Calculated properties

compound & system & theory & remark & ΔE_rxn per atom removed (overall reaction) [eV] \\
\hline
GaF3(01-12) with one added GaF3 unit & reaction Ga* + 3 F* + TMEDA(g) → GaF3(TMEDA)(g) (TMEDA = tetramethylethylenediamine) at the added Ga atom (originally bonded to 6 F), 2.01 nm² cell & r2SCAN+rVV10 & not checked against measurements & 0.64 \\